DFT results

When a one-layer AlGaSe2Te sheet isostructural with α-In2Se3, atomic layers Se-Al-Te-Ga-Se counted from the bottom (the polar form is the one with its fourfold metal below, in a form with sixfold metals and the middle anion centred (AbCaB), on its own relaxed lattice) is calculated with r2SCAN meta-GGA (remark: not checked against measurements; the gap closes away from the polar form, so it's sensitive to the k-mesh; the polar form is unstable), the energy measured from that of the polar configuration is -50.56 meV per 5-atom cell.

We ran r2SCAN meta-GGA on a one-layer AlGaS2Se sheet isostructural with α-In2Se3, atomic layers S-Al-Se-Ga-S counted from the bottom (the polar form is the one with its fourfold metal below, in a form that is polar, but stacked as AbBaC, on the polar form's lattice) (remark: not checked against measurements) and found that its energy measured from that of the polar configuration is -15.83 meV per 5-atom cell.